Ca3Ag2Al7 [R-3m] was studied in r²SCAN, where its bulk modulus K equals 69 GPa.

Within r2SCAN+rVV10, ScAlB4 [P6/mmm] is found to have a bulk modulus K of 199 GPa.

Within r²SCAN, Ho4PdGa12 [Im-3m] is found to have a bulk modulus K of 89 GPa.

ZrMnSb [P4/nmm] was studied in r²SCAN, where its bulk modulus K equals 102 GPa.

Within r²SCAN, ThTaC2 [Pnma] is found to have a bulk modulus K of 212 GPa.

antipovite (Cu5O2(PO4)2) was studied in r²SCAN, where its bulk modulus K equals 76 GPa.

Within r2SCAN+rVV10, Pb31WSe32 [Fmm2] is found to have a bulk modulus K of 53 GPa.

Zr3BN [Cmcm] was studied in r²SCAN, where its bulk modulus K equals 175 GPa.